Calculated properties

bond scission in SiBr2CH3* giving CH3* and SiBr2* on C49-TiSi2(021) terminated by Si atoms (lattice constants a < c < b); optB88-vdW//rev-vdW-DF2 (remark: not checked against measurements); reaction energy (each species adsorbed separately): -0.18 eV